Task: estimate the ωB97M-V/SMD//B3LYP-D4 result for the first transition state along the H₃PO₄-mediated Si–Ge hydrolysis pathway of an aqueous SiH₂(OH)-GeH₃ cluster representing SiGe (3 further explicit waters, etchant at 1 mol/L, direct path with no adduct; at this point: Si-O forms, Si-Ge breaks and 2 H transfers).
Answer: Wiberg bond index (WBI) for the Si-Ge bond to the departing group 0.31, q_IAO(central Si) 1.25 e, intrinsic atomic orbital (IAO) charge of the departing germanium -0.31 e and Wiberg index for the partially formed Si-O bond 0.66

Task: estimate the ωB97M-V/SMD//B3LYP-D4 result for the second transition state in the aqueous oxidation of the Si-Ge bond of Si(OH)3-Ge(GeH3)3 (a cluster model of SiGe) by peracetic acid (3 further explicit waters, etchant at 1 mol/L, multistep oxidation; at this point: H transfer).
Answer: Wiberg bond index (WBI) for the Si-Ge bond to the departing group 0.79, q_IAO(central Si) 1.58 e and intrinsic atomic orbital (IAO) charge of the departing germanium -0.22 e

Task: estimate the ωB97M-V/SMD//B3LYP-D4 result for the intermediate in the aqueous oxidation of the Si-Ge bond of SiH2(GeH3)-GeH3 (a cluster model of SiGe) by H2O2 (6 further explicit waters, etchant at 1 mol/L, multistep oxidation; at this point: adduct).
Answer: Wiberg bond index (WBI) for the Si-Ge bond to the departing group 0.93, q_IAO(central Si) 0.55 e, intrinsic atomic orbital (IAO) charge of the departing germanium 0.17 e and Wiberg bond index of the newly formed Si–O bond 0.34

Q: What does ωB97M-V/SMD//B3LYP-D4 give for the first transition state in the aqueous cleavage of the Si-Ge bond of SiH2(GeH3)-GeH3 (a cluster model of SiGe) by HF2⁻ (no further explicit waters, etchant at 1 mol/L, associative path; at this point: Si-F forms)?
A: The Wiberg bond index (WBI) for the Si-Ge bond to the departing group is 0.70, the q_IAO(central Si) is 0.69 e, the intrinsic atomic orbital (IAO) charge of the departing germanium is -0.05 e and the Wiberg index for the partially formed Si-F bond is 0.37.

Task: estimate the ωB97M-V/SMD//B3LYP-D4 result for the intermediate in the aqueous oxidation of the Si-Ge bond of Si(OH)-Ge at a corner of a ten-atom cage cut from silicon and capped with H, as on a (111) face, with Si elsewhere (a cluster model of SiGe) by HO2⁻ (3 further explicit waters, etchant at 1 mol/L, multistep oxidation; at this point: adduct).
Answer: Wiberg bond index (WBI) for the Si-Ge bond to the departing group 0.41, q_IAO(central Si) 0.92 e and intrinsic atomic orbital (IAO) charge of the departing germanium -0.29 e

Task: estimate the ωB97M-V/SMD//B3LYP-D4 result for the first transition state along the NH₃-mediated Si–Ge hydrolysis pathway of an aqueous Si(OH)₃-GeH₃ cluster representing SiGe (3 further explicit waters, etchant at 1 mol/L, associative path; at this point: Si-O forms).
Answer: Wiberg bond index (WBI) for the Si-Ge bond to the departing group 0.89, q_IAO(central Si) 1.53 e, intrinsic atomic orbital (IAO) charge of the departing germanium 0.16 e and Wiberg index for the partially formed Si-O bond 0.24